{"formula": "CaCdHf2O6", "sg": "P21/m", "xc": "DFT (r2SCAN)", "compression modulus [GPa]": 179}
{"formula": "tetragonal Sn(110)/cubic Na2S(111) interface", "xc": "r2SCAN+rVV10", "remark": "this method failed a lab check: work of separation", "interface separation energy [J/m²]": 0.446}
{"formula": "hexagonal GaN(0001)A/wurtz-stannite AgCd2GaS4(110) interface, fit 2", "xc": "r2SCAN+rVV10", "interface separation energy [J/m²]": 1.67, "shortest film–substrate distance [Å]": 2.22, "interface dipole (ID) [eV]": -1.02}
{"formula": "α-Al(100)/cubic ZrN(100) interface", "xc": "r2SCAN+rVV10", "interface separation energy [J/m²]": 1.66, "shortest film–substrate distance [Å]": 2.12, "contact potential difference [eV]": 2.34}
{"formula": "a-Al2O3/Pb interface", "xc": "r2SCAN with HSE06 band edges", "remark": "a learned potential made the glass; doubtful", "p-type barrier height [eV]": 4.21}
{"formula": "cubic AlAs(110)/monoclinic Nb2O5(100)", "xc": "r2SCAN+rVV10 with HSE06 band edges", "ΔEv (AlAs relative to Nb2O5) [eV]": 2.90, "ΔEc (AlAs relative to Nb2O5) [eV]": 0.775}
{"formula": "Ta(110) on Zr-ended SrZrO3(010) (orthorhombic perovskite structure)", "xc": "r2SCAN+rVV10", "remark": "this method failed a lab check: a work of adhesion's change between two substrates", "work of interfacial separation per unit area [J/m²]": 1.97, "work of adhesion Wad (at most 2γ_metal) [J/m²]": 1.97, "wetting angle [°]": 108}
{"formula": "cubic VN(100)/hexagonal V2AlC(0001) interface", "xc": "r2SCAN+rVV10", "interface separation energy [J/m²]": 4.04, "shortest film–substrate distance [Å]": 1.99, "contact potential difference [eV]": -1.17}